DFT (PBEsol) predicts that NaCa2AsO (space group P4/mmm, tetragonal) has a lowest optical phonon at the zone centre (negative if imaginary) of 101.5 cm⁻¹.
DFT (r2SCAN) predicts that Li2Sr2BrCl5 (space group P1) has a lowest optical phonon at the zone centre (negative if imaginary) of 64.30 cm⁻¹.
AM05 predicts that α-PbO2-type GeO2 (space group Pbcn) has a lowest optical phonon at the zone centre (negative if imaginary) of 178.4 cm⁻¹.
DFT (PBEsol) predicts that Zr2NbNi2 (space group Immm, orthorhombic) has a lowest optical phonon at the zone centre (negative if imaginary) of 110.9 cm⁻¹.
DFT (PBEsol) predicts that zinc silicon nitride (space group I-42d, tetragonal) has a lowest optical phonon at the zone centre (negative if imaginary) of 178.8 cm⁻¹.
MACE-MPA-0 (machine-learned potential) predicts that InGaPSb (space group P3m1) (+6.75% shear strain between [0001] and [1-100]) has a lowest optical phonon at the zone centre (negative if imaginary) of 51.33 cm⁻¹.
DFT (PBEsol) predicts that InAl2P3 (space group I-4m2, tetragonal) ([001] axis strained uniaxially by +1%) has a lowest optical phonon at the zone centre (negative if imaginary) of 85.07 cm⁻¹, a mean lattice thermal conductivity at 300 K of 28.84 W/(m K), a lattice thermal conductivity across the c axis at 300 K of 33.39 W/(m K) and a mean lattice thermal conductivity at 300 K with a single isotope of each element of 28.90 W/(m K).
DFT (PBEsol) predicts that Mg5SSeTe3 (space group R3m, rhombohedral) has a lowest optical phonon at the zone centre (negative if imaginary) of 26.38 cm⁻¹.
MACE-MPA-0+D3(BJ) (machine-learned potential) predicts that I2Br (space group C2, monoclinic) ([010] axis strained uniaxially by +3%) has a lowest optical phonon at the zone centre (negative if imaginary) of 22.83 cm⁻¹.
DFT (r2SCAN) gives CuHf2Sb3 (space group P-4m2, tetragonal) a lowest optical phonon at the zone centre (negative if imaginary) of 62.27 cm⁻¹.
DFT (PBEsol) gives Ti2In (space group Cmcm, orthorhombic) a lowest optical phonon at the zone centre (negative if imaginary) of 29.01 cm⁻¹.
DFT (PBEsol) predicts that TiMoGeC3 (space group P3m1, trigonal) (ε_biax = +1.6% in the (0001) plane) has a lowest optical phonon at the zone centre (negative if imaginary) of 61.37 cm⁻¹.